DFT results

- LaRu<sub>2</sub>Al<sub>10</sub> [#63]: DFT (r2SCAN) 11 component of the elastic stiffness tensor in Voigt notation 237 GPa, 12 component of the elastic stiffness tensor in Voigt notation 56.3 GPa, 13 component of the elastic stiffness tensor in Voigt notation 62.0 GPa, 22 component of the elastic stiffness tensor in Voigt notation 260 GPa, 23 component of the elastic stiffness tensor in Voigt notation 54.6 GPa, 33 component of the elastic stiffness tensor in Voigt notation 229 GPa
- C10H23NOZn [P-1]: r2SCAN+rVV10 45 component of the elastic stiffness tensor in Voigt notation 1.5 GPa, 46 component of the elastic stiffness tensor in Voigt notation 0.6 GPa, 56 component of the elastic stiffness tensor in Voigt notation 1.4 GPa
- BiP5 [P21/m]: DFT (r2SCAN) 11 component of the elastic stiffness tensor in Voigt notation 66.4 GPa, 12 component of the elastic stiffness tensor in Voigt notation 34.1 GPa, 13 component of the elastic stiffness tensor in Voigt notation 22.4 GPa, 22 component of the elastic stiffness tensor in Voigt notation 158 GPa, 23 component of the elastic stiffness tensor in Voigt notation 21.2 GPa, 33 component of the elastic stiffness tensor in Voigt notation 71.4 GPa
- V2MoO8 [C2/m]: DFT (r2SCAN) 46 component of the elastic stiffness tensor in Voigt notation -0.1 GPa